Calculated properties

Formula & Symmetry & Functional & Result \\
\hline
Sn4Au3 & C2/m, #12 & PET-OMAD-S (machine-learned potential) & G_VRH 14.38 GPa; isotropic Young's modulus in the Voigt–Reuss–Hill (VRH) scheme 40.69 GPa; Hill-averaged Poisson ratio 0.414; speed of sound (longitudinal, polycrystalline) 3.022 km/s; isotropic aggregate VS 1.155 km/s; Debye temperature (elastic) 136.3 K \\
HfZrAl & P63/mmc & MACE-MPA-0 (machine-learned potential) & G_VRH 58.52 GPa; isotropic Young's modulus in the Voigt–Reuss–Hill (VRH) scheme 149.2 GPa; second-order elastic constant C11 183.0 GPa; second-order elastic constant C12 91.71 GPa; second-order elastic constant C13 58.51 GPa; second-order elastic constant C33 212.1 GPa \\